Q: What does HSE06-D3(BJ)//r2SCAN+rVV10 with a CCSD(T) cluster correction give for the etch step (*O)3SiF + Cl(g) → (*O)2SiClF + *O• (Cl• breaking the Si-O back bond, from the Si side) on amorphous SiO2 with 4.1 F per nm² (at a site where one Si atom starts bonded to F at 1.56, O at 1.61, O at 1.62, O at 1.63 Å, 1.45 nm² cell) (remark: not checked against measurements; one patch of a glass that a learned potential made; one site of one small amorphous model; the surface is metastable, as it has a lower form; without the halogen atom's spin-orbit coupling)?
A: The reactant adsorption energy before reaction (negative means binding) is -0.19 eV.

Q: What does HSE06-D3(BJ)//r2SCAN+rVV10 give for the reaction Si-H* + Si(OEt)4 → Si-OEt* + SiH(OEt)3 (ligand's swap with surface hydrogen) on Si(100)-(2×1) with a monolayer of hydrogen (one H on every dimerized Si) (calculated in a cell of 1.18 square nanometers) (remark: not checked against measurements)?
A: The E<sub>ads</sub> before reaction (negative = bound) is -0.71 eV, the reaction energy after byproduct desorption, relative to the separated reactants is 0.36 eV, the reaction energy at the best site found, after byproduct desorption and relative to the separated reactants is 0.29 eV, the pre-desorption reaction energy E<sub>rxn</sub> (vs. separated reactants) is -0.20 eV and the desorption energy of the gaseous byproduct is 0.56 eV.

Q: What does rev-vdW-DF2//r2SCAN+rVV10 give for the reaction N-H* + Sn(iPr)(NMe2)3 → N-Sn(iPr)(NMe2)2* + HNMe2 (first ligand exchange) on β-Si<sub>3</sub>N<sub>4</sub>(0001) (NH<sub>2</sub>: 6.0/nm², NH: 6.0/nm²) (calculated in a cell of 1.50 square nanometers) (remark: not checked against measurements)?
A: The E<sub>ads</sub> before reaction (negative = bound) is -0.83 eV, the reaction energy after byproduct desorption, relative to the separated reactants is -0.48 eV, the reaction energy at the best site found, after byproduct desorption and relative to the separated reactants is -0.60 eV and the pre-desorption reaction energy E<sub>rxn</sub> (vs. separated reactants) is -0.02 eV.

Q: What does HSE06-D3(BJ)//r2SCAN+rVV10 give for the reaction Sb(CH3)3(g) → Sb(CH3)2* + CH3* (dissociative adsorption; the two halves go to facing atoms of two dimer rows) at whichever two nearby dimer atoms give the lowest path (bare Ge and bare Ge) on clean Ge(001)-2×1 (2.56 nm² cell) (remark: not checked against measurements)?
A: The reactant adsorption energy (negative if bound) is -1.74 eV, the product energy referenced to the separated reactants is -1.92 eV and the reaction energy relative to the separated reactants, product at the best site found is -2.51 eV.

Q: What does HSE06-D3(BJ)//r2SCAN+rVV10 give for the etch step *Ta + *OH + HBr(g) → *Ta-Br + H2O(g) (HBr turning OH into H2O) on OH-functionalized amorphous Ta<sub>2</sub>O<sub>5</sub> at 4.7 OH/nm² (site Ta initially bonded to O at 1.86, 1.90, 1.93, 1.97, 2.16 and 2.17 Å, 1.27 nm² cell) (remark: not checked against measurements; one patch of a glass that a learned potential made; the surface is metastable, as it has a lower form)?
A: The E<sub>ads</sub> of the reactant (negative if bound) is -0.52 eV, the reaction energy ΔE<sub>r</sub> (free reactants → free products) is -0.45 eV, the E(separated products) − E(separated reactants) at the best site found is -0.68 eV and the energy change on forming the adsorbed products from the separated reactants is -0.60 eV.

Q: What does r2SCAN+rVV10 give for the reaction O-H* + Ti(OEt)4 → O-Ti(OEt)3* + EtOH (first ligand exchange) on hydroxylated Al<sub>2</sub>O<sub>3</sub>(0001) of the α phase, with 15.3 bridging OH groups per nm² (calculated in a cell of 1.37 square nanometers) (remark: not checked against measurements)?
A: The E<sub>ads</sub> before reaction (negative = bound) is -1.65 eV, the reaction energy after byproduct desorption, relative to the separated reactants is -0.93 eV, the reaction energy at the best site found, after byproduct desorption and relative to the separated reactants is -1.25 eV, the pre-desorption reaction energy E<sub>rxn</sub> (vs. separated reactants) is -1.86 eV and the desorption energy of the gaseous byproduct is 0.94 eV.

Task: estimate the ωB97M-V//r2SCAN+rVV10 result for the etch step F2(g) → 2 F (together on a further Si), with the surface's Ge-Si and Si-F parted, and Ge-F formed (the first reaction of F2 near the Ge-Si back bond of (*Si)GeF3; once the site has reacted with 2 F2) on (100)-(2×1) Si<sub>0.5</sub>Ge<sub>0.5</sub> with one F on each dimer atom (near the site: one Si atom starts bonded to Si at 2.35, Si at 2.37, Si at 2.37, Ge at 2.38 Å, 1.22 nm² cell) (remark: not checked against measurements; one random arrangement of the alloy).
Answer: reactant adsorption energy before reaction (negative means binding) -0.13 eV and energy of reaction, separated reactants to product -7.00 eV

Q: What does rev-vdW-DF2//r2SCAN+rVV10 give for the etch step HF(g) → F (on 1 La) + H (on 1 OH), with the surface's La-O parted (HF splitting its H-F bond, starting over La and O) on hydroxylated hexagonal La2O3(0001), with 10.0 OH per nm² (1.20 nm² cell) (remark: not checked against measurements; the surface has many forms, and lower ones may exist; the surface is metastable, as it has a lower form)?
A: The E<sub>ads</sub> of the reactant (negative if bound) is -0.68 eV and the relative energy of the product (separated reactants = 0) is -1.10 eV.